When a pair made of magnesium substituting for aluminum and an oxygen vacancy defect in α-alumina [R3̄c] (charge 0, spin 1/2, about C1 symmetry, nucleus: O with 4 Al at 1.88 to 1.96 Å, 4.2 Å from the atom with the most spin) is calculated with DD-PBE0 on HSE06 geometries, the isotropic ¹⁷O hyperfine coupling a is -28.2 MHz, the axial ¹⁷O hyperfine coupling b (A∥ = a + 2b) is -4.90 MHz, the quadrupole coupling eQVzz/h of ¹⁷O is 2.75 MHz and the net spin on the atom (in its Voronoi cell) is 0.038 electrons.
When an interstitial carbon atom in low quartz (silica) (charge -1, spin 1/2, about C1 symmetry, nucleus: O with 2 Si at 1.61 to 1.63 Å, 2.87 Å from the atom with the most spin, the lower in isotropic coupling's size of 2 such) is calculated with DD-PBE0 on HSE06 geometries, the isotropic ¹⁷O hyperfine coupling a is -3.54 MHz, the axial ¹⁷O hyperfine coupling b (A∥ = a + 2b) is -1.47 MHz, the quadrupole coupling eQVzz/h of ¹⁷O is -5.34 MHz and the net spin on the atom (in its Voronoi cell) is 0.011 electrons.
We ran DD-PBE0 on HSE06 geometries on an interstitial cobalt atom in monoclinic hafnium oxide [P2₁/c] (charge +2, spin 1/2, about Ci symmetry, nucleus: O with 1 Co at 1.87 Å and 3 Hf at 2.14 to 2.19 Å, 1.87 Å from the atom with the most spin, mean of 2 alike) and found that its isotropic ¹⁷O hyperfine coupling a is -0.75 MHz, its axial ¹⁷O hyperfine coupling b (A∥ = a + 2b) is -2.71 MHz, its quadrupole coupling eQVzz/h of ¹⁷O is -3.63 MHz and its net spin on the atom (in its Voronoi cell) is -0.007 electrons.